{"compound": "ordered AlAs0.8Sb0.2", "space_group": "No. 160", "method": "DFT (PBEsol)", "mean atomic volume [Å³ per atom]": 24.0}
{"compound": "Cd3Se2Te", "space_group": "No. 156", "method": "optPBE-vdW", "mean atomic volume [Å³ per atom]": 32.2}
{"compound": "ordered In0.5Al0.5P0.5As0.5", "space_group": "No. 17", "method": "mBEEF", "mean atomic volume [Å³ per atom]": 24.2}
{"compound": "SbSe5", "space_group": "P2/m", "method": "r2SCAN+SOC", "mean atomic volume [Å³ per atom]": 25.5}
{"compound": "Ti3Mo2Rh", "space_group": "No. 123", "method": "DFT (PBEsol)", "mean atomic volume [Å³ per atom]": 15.0}
{"compound": "Ba4Tl3InBi3As", "space_group": "No. 8", "method": "MACE-MPA-0+D3(BJ) (machine-learned potential)", "mean atomic volume [Å³ per atom]": 37.4}
{"compound": "LaSnSbO6", "space_group": "No. 149", "method": "vdW-DF-cx", "mean atomic volume [Å³ per atom]": 14.7}
{"compound": "Ba4CoCuO6", "space_group": "C2/m", "method": "DFT (PBEsol)", "mean atomic volume [Å³ per atom]": 16.8}
{"compound": "C3Si7", "space_group": "Imm2", "method": "PET-MAD-S 1.6 (machine-learned potential)", "mean atomic volume [Å³ per atom]": 14.1}
{"compound": "Sr3PbSe4", "space_group": "No. 123", "method": "SevenNet-0 (machine-learned potential)", "mean atomic volume [Å³ per atom]": 31.0}
{"compound": "Ba2AuIn3", "space_group": "Cm", "system": "at 8 GPa", "method": "PET-OMat-S (machine-learned potential)", "mean atomic volume [Å³ per atom]": 27.0}
{"compound": "Cd4Zn3S6Se", "space_group": "No. 160", "system": "under 4 GPa pressure", "method": "r2SCAN meta-GGA", "mean atomic volume [Å³ per atom]": 22.0}
{"compound": "Ca2MgS3", "space_group": "Immm", "method": "HSE06 hybrid DFT", "mean atomic volume [Å³ per atom]": 21.3}
{"compound": "BeZnSe2", "space_group": "No. 160", "method": "MACE-MPA-0 (machine-learned potential)", "mean atomic volume [Å³ per atom]": 20.6}
{"compound": "Sr2AuSb", "space_group": "No. 123", "method": "PET-OMat-S (machine-learned potential)", "mean atomic volume [Å³ per atom]": 31.2}
{"compound": "NbMoN", "space_group": "No. 31", "method": "DFT-LDA", "mean atomic volume [Å³ per atom]": 12.4}
{"compound": "In2GeTe", "space_group": "No. 122", "system": "(001) biaxial strain, ε = +0.8%", "method": "vdW-DF-cx", "mean atomic volume [Å³ per atom]": 33.6}
{"compound": "Sn2TiTe6", "space_group": "No. 12", "method": "rVV10", "mean atomic volume [Å³ per atom]": 31.8}
{"compound": "Sc6In3PN2", "space_group": "No. 12", "method": "DFT (PBEsol)", "mean atomic volume [Å³ per atom]": 18.2}
{"compound": "Pd5AgS", "space_group": "No. 123", "method": "DFT-LDA", "mean atomic volume [Å³ per atom]": 14.7}
{"compound": "Al5N2SbP2", "space_group": "No. 8", "method": "MACE-MPA-0 (machine-learned potential)", "mean atomic volume [Å³ per atom]": 16.9}
{"compound": "Ga4Al3PAs6", "space_group": "No. 160", "method": "MACE-MPA-0 (machine-learned potential)", "mean atomic volume [Å³ per atom]": 23.1}
{"compound": "ordered TiTe2.5S0.5", "space_group": "No. 6", "method": "DFT-LDA", "mean atomic volume [Å³ per atom]": 24.2}
{"compound": "Li2AuInCl6", "space_group": "R3", "method": "optB88-vdW", "mean atomic volume [Å³ per atom]": 22.0}